Simulation summary

crystal, space group, system, functional, remark, energy of formation [eV]
Y4AsPSe2, P2/m, "neutral Se-on-As antisite, 32-atom cell, from the pure elements", r2SCAN+SOC, doubtful: it includes the strain energy of another functional's geometry, -0.29
In6N5As, Cm, "neutral antisite As on the N sublattice (site 2 of 3), 36-site supercell, all Δμ = 0 relative to the elemental phases", DFT-r2SCAN, -, 0.95